Calculated properties

formula  symmetry  system  theory  average distance from each atom to its closest neighbor [Å]  slab thickness between the outermost nuclei [Å]  shortest nearest-neighbor distance [Å]
Ti$_{3}$TaMo$_{8}$ intermetallic  Immm  (001) slab, 4.8 Å thick film  r2SCAN meta-GGA  2.536  3.062  2.426
Hf2AlSi2  Immm  (100) surface, 7.7 Å film  r2SCAN meta-GGA  2.576  6.187  2.400
Ta$_{2}$W$_{3}$Mo$_{4}$ intermetallic  P-3m1  (11-20) slab, 4.5 Å thick film  r2SCAN meta-GGA  2.581  2.288  2.541
Mg$_{2}$Pb$_{2}$Se$_{3}$Te(010) surface  P1  10.4 Å thick film  HSE06 hybrid DFT  2.675  9.133  2.428